Calculated properties

## AlInGaZr (Pmmm, no. 47)
r²SCAN results
density of states within about 0.2 eV of the Fermi level: 0.385 states/eV per atom
mean Fermi velocity: 6.784 10⁵ m/s
Drude plasma energy (mean over directions): 5.843 eV
resistivity times mean free path, ρλ (mean over directions): 12.52 10⁻¹⁶ Ω m²

## Ga3AlP3Sb (R3m)
PBEsol results
transverse speed of sound in a polycrystal: 3.216 km/s
elastic Debye temperature: 378.7 K